Computed values

TaTi4C5 (I4/m) | HSE06 | electronic DOS in a window of about ±0.4 eV centered on the Fermi energy 0.153 states/eV per atom
Zr2VCN2 (P3m1), Fe_V, sublattice concentration 1/4 | PBEsol | electronic DOS in a window of about ±0.4 eV centered on the Fermi energy 0.323 states/eV per atom | spin polarisation near the Fermi level -4.65 % | net spin magnetization integrated over the cell 3.173 μB | maximum local spin moment 1.899 μB
ScPdP (P31m) | LDA (remark: doubtful: the average over energy may be far from the value at the Fermi level itself, and can even change the other way) | electronic DOS in a window of about ±0.4 eV centered on the Fermi energy 0.267 states/eV per atom
Rh2Al3 (P-3m1) | HSE06 | electronic DOS in a window of about ±0.4 eV centered on the Fermi energy 0.419 states/eV per atom
Co3CuAl4 (P4/mmm), Vac_Al^{0} (13-fold site), 32-atom host supercell | r2SCAN | electronic DOS in a window of about ±0.4 eV centered on the Fermi energy 0.364 states/eV per atom
Mg2NiGa8 (Cmmm), Pb substituting for Ga (site 2 of 3), 1 in 24 | r²SCAN+SOC | electronic DOS in a window of about ±0.4 eV centered on the Fermi energy 0.349 states/eV per atom
La4Ni3Pb4 (R3), Ni_Pb^{0} (7-fold site), 33-atom host supercell | r2SCAN | electronic DOS in a window of about ±0.4 eV centered on the Fermi energy 0.691 states/eV per atom
NbWSe4 (Pmma) | r²SCAN+D3(BJ) | electronic DOS in a window of about ±0.4 eV centered on the Fermi energy 0.437 states/eV per atom | shear modulus (VRH average) 32.39 GPa | VRH Young's modulus 80.31 GPa | Hill-averaged Poisson ratio 0.240
VRh2Ga (P4/mmm), Ga_Rh^{0}, 32-atom host supercell | HSE12s | electronic DOS in a window of about ±0.4 eV centered on the Fermi energy 0.372 states/eV per atom
A15 V3Sn (Pm-3n) | PBEsol | electronic DOS in a window of about ±0.4 eV centered on the Fermi energy 1.373 states/eV per atom
ZrIrNiAl (F-43m), Tl_Al, sublattice concentration 1/8 | r2SCAN | electronic DOS in a window of about ±0.4 eV centered on the Fermi energy 0.641 states/eV per atom
Nb4WCr3N4 (Amm2) | HSE06 | electronic DOS in a window of about ±0.4 eV centered on the Fermi energy 0.280 states/eV per atom